sodium neptunium fluoride (NaNp$_{2}$F$_{7}$) [#12]; r²SCAN; m$_{e}$*[010]: 6.3 m₀; electron effective mass along a: 31 m₀
lithium manganese oxide (Li$_{4}$Mn$_{3}$O$_{7}$) [#2]; r²SCAN+U; m$_{e}$* (14° from [110]): 1.1 m₀; m$_{e}$* (8° from [1−1−1]): 2.9 m₀; m$_{e}$* (22° from [101]): 6.6 m₀
CdAlSbSe [#160]; r²SCAN+rVV10; ab-plane effective electron mass: 0.16 m₀; electron effective mass along [001]: 0.11 m₀
C$_{13}$H$_{12}$O$_{5}$ [#4]; r²SCAN+rVV10; conduction-band effective mass at 14° from the normal to the (001) plane: 12 m₀; m$_{e}$* (14° from [100]): 15 m₀; m$_{e}$*[010]: 23 m₀